Calculated properties

[r²SCAN molecular dynamics] aluminum antimonide [F-43m, No. 216], PKA on the Al sublattice, 144-atom simulation box at 0 K, 4 bonded Sb neighbours, knock-on along [-1 -0.72 0.65] at 11° to the direction towards one of them, Sb atom 2.6 Å forward along the recoil axis and 0.5 Å off it (remark: not checked against measurements): total formation energy of the relaxed defects left by a recoil of 20.6 eV = 3.84 eV
[RPBE//rev-vdW-DF2] RhCp(CO)2 adsorbed on Rh(211) precovered with 1.7 (Cp) per nm², simulation cell of 1.78 nm² in the surface plane (remark: the same calculation in rev-vdW-DF2 missed its lab check on clean surfaces; the layer rearranges into a higher form than its reference, and a lower one may exist; an adsorbate's ring lies on the surface, and has nearly left its metal; a bond is so stretched that an adsorbate may be little more than its pieces; it may split as it lands; the search may have missed a lower arrangement of the layer): ΔE_ads relative to the clean surface (positive = weaker adsorption) = 1.30 eV
[HSE06 on r²SCAN geometries] amorphous In-Ga mixed oxide with a molar In-to-Ga ratio of 1:2, In atom (bonded to 5 O; 3.48 Å from the defect) at interstitial H (charge -1; as H on metal; nearest metals Ga at 1.6 Å, Ga at 1.8 Å, Ga at 2.9 Å, Ga at 3.1 Å and In at 3.2 Å) (remark: such values missed their lab check, which had only other elements; a learned potential made the glass; usually not the lowest form at this charge; includes a lasting rearrangement of the glass): ¹¹⁵In C_Q = 67 MHz
[DFT-r2SCAN] interfacial S replacing Ni in the CSL-matched NiAl(110)/AlN(000-1) interface with N-terminated wurtzite AlN, solute at its lowest-energy site, one per 0.93 nm², with AlN strained 3.7% and -2.7% to fit a 8:11 surface-cell match at 12.4° rotation (remark: an idealized interface, with no sites tried inside the AlN): shortest S-Ni distance from the solute = 2.12 angstrom, shortest S-Al distance from the solute = 2.41 angstrom, Bader charge of the S solute = -1.11 e, Voronoi volume of the S solute = 14.1 Å3
[rev-vdW-DF2] solid Fe(C5F5)(C5H5) (C5F5 has SMILES Fc1c(F)c(F)[c-](F)c1F), molecular solid, space group: P21/m, formula units per primitive cell: 2 (remark: this method missed its lab check on differences between like compounds; this functional's sublimation energies depend on the pseudopotentials): vibrationless sublimation energy Δ_subE at 0 K = 80.2 kJ mol⁻¹, molar sublimation enthalpy Δ_subH_m(298 K) = 75.0 kJ mol⁻¹, energy cost of breaking up the lattice into free molecules without geometry relaxation = 80.6 kJ mol⁻¹, monomer relaxation energy E(optimized) − E(crystal geometry) = -0.4 kJ mol⁻¹
[DFT-r2SCAN] InGaZnO4 quenched into the amorphous state at 3 K ps⁻¹, Ga atom (neighbours O at 1.85, 1.88, 1.92, 1.94 and 2.23 Å; nearest metal Zn at 2.91 Å; 2.34 Å from the defect) at an O vacancy (charge +2; the missing O was bonded to 2 In and 1 Ga; nearest metals Ga at 2.3 Å, In at 2.5 Å, Zn at 2.6 Å, In at 2.9 Å and Zn at 3.2 Å) (remark: such values missed their lab check; a learned potential made the glass; includes a lasting rearrangement of the glass): ⁷¹Ga quadrupole coupling C_Q (eQV_zz/h) = -28.7 MHz, asymmetry parameter of the nuclear quadrupole interaction = 0.48
[PBEsol ΔSCF on r²SCAN+rVV10 geometries] GaN(10-10), with one F on each top Ga and one H on each top N, Hf atom (in Cl4Hf; bonded to 4 Cl, and to 2 F of the surface) of reacted HfCl4 (turned into Cl4FHf (with F from the slab, on F and Ga)), coverage 1.01 per nm² (remark: not checked against measurements; other products may be lower; less sure for a transition metal in a compound): ΔEB(Hf 4f7/2) relative to Hf bound to 4 Cl in HfCl4(g) = -1.30 eV
[DD-PBE0 on HSE06 geometries] α-quartz germania, fluorine-yttrium pair (F_O–Y_Ge), charge +1, spin 1/2, about C1 symmetry, nucleus: Ge with 4 O at 1.73 to 1.80 Å, 1.8 Å from the atom with the most spin (remark: the isotropic part lacks core polarization): ⁷³Ge Fermi contact hyperfine interaction = 22.2 MHz, ⁷³Ge anisotropic hf coupling A_aniso (A∥ = A_iso + 2A_aniso) = 0.54 MHz
[r²SCAN+rVV10] hexagonal wurtzite Zn0.67Mg0.33O(0001) slab between the V-terminated (111) surfaces of two VN electrodes shorted together, monodomain ordered-alloy slab of 8 cation planes, minority cations forming zigzag chains, NaCl-structure VN strained to be commensurate with the slab (remark: not checked against measurements): bulk-averaged out-of-plane polar cation–anion offset Δz_bulk = 0.61 angstrom
[r²SCAN+rVV10] α-cristobalite SiO2(101) with 4.9 single silanols per nm², reaction O-InMe2* + glycol → O-InMe(OCH2CH2OH)* + CH4 (co-reactant's ligand exchange; following O-H* + InMe3 → O-InMe2* + CH4; the grafted In is bonded to one O and one OH of the surface), 1.63 nm² cell (remark: this method missed its lab check on barriers): energy barrier relative to the adsorbed reactants = 1.07 eV, saddle-point energy relative to the reactant asymptote = -0.13 eV, Ea,rev (from adsorbed products) = 1.09 eV
[HISS] aluminum nitride, hafnium-vacancy pair (Hf_Al–Vac_N), total magnetization (μB): 2 for q = 0, 1 for q = -1 (remark: such values missed their lab check): vertical emission energy for radiative electron capture at charge state 0 = 1.03 eV, vertical photoionization energy for electron emission from charge state -1 = 2.50 eV, photon energy of vertical emission on hole capture at charge -1, if radiative = 4.11 eV, vertical absorption energy for exciting a valence band electron to the defect at charge 0 = 5.59 eV
[r²SCAN+rVV10] La2O3 glass, reaction La-O + CH3OH → La-OCH3 + H-O of one molecule with one La-O bond, 2 typical bonds, averaged (remark: this method missed its lab check on reaction energies; a learned potential made the glass; the search is unsure in glasses with a metal; many such bonds gave no path; at some sites the attacked bond doesn't fully break; at some sites the search may have missed a lower form): ΔEr with respect to the isolated gas molecule and the empty glass host (exothermic if < 0) = 0.37 eV
[HSE06+D3(BJ)] Mo_Al near the a-Al2O3/monolayer MoS2 interface, 2.9 Å into the amorphous Al2O3 from interface 1, at a site bonded to 4 O, Fermi level at the VBM of monolayer MoS2, against bcc Mo and fcc Al (remark: one site in one model; not converged with the cell's size; a hybrid's energy for a metal is a doubtful reference; not checked against measurements): formation energy of the +1 charge state = 2.66 eV
[LAK on r²SCAN geometries] amorphous phase of In-Ga-Zn-O with 2:3:1 cation stoichiometry, O atom (bonded to 2 In and 1 Ga; 3.56 Å from the defect) at interstitial H (charge -1; as H on metal; nearest metals Zn at 1.7 Å, Ga at 2.0 Å, In at 2.2 Å, In at 2.3 Å and Zn at 2.9 Å) (remark: such values missed their lab check; a learned potential made the glass; usually not the lowest form at this charge): ¹⁷O QCC (C_Q) = 3.41 MHz
[RPBE] diffusion of the interstitial H along the coincidence interface of Si-terminated NiSi2(111) with N-terminated TiN(111), coincidence-site match of 7:12 surface cells, θ = 10.9°, TiN strain -2.8%, -2.8% (remark: the same calculation in r2SCAN missed its lab check; an idealized interface): ΔE_seg (reference: same defect in bulk NiSi2, negative = segregation favored) = -1.62 eV
[transition-state theory on RPBE//r²SCAN+rVV10] hydroxylated bixbyite In2O3(111), with 3.4 bridging OH per nm², reaction O-H* + InBr3 → O-InBr2* + HBr (first ligand exchange), 1.78 nm² cell (remark: r2SCAN+rVV10 missed its lab check on barriers; the saddle may be that of another motion): log10 of the surface reaction rate constant in s⁻¹, starting from the adsorbed state, at 100 °C = -3.0, log10 of the surface reaction rate constant in s⁻¹, starting from the adsorbed state, at 200 °C = 0.7, log10 of the surface reaction rate constant in s⁻¹, starting from the adsorbed state, at 300 °C = 3.0, log10 of the surface reaction rate constant in s⁻¹, starting from the adsorbed state, at 400 °C = 4.7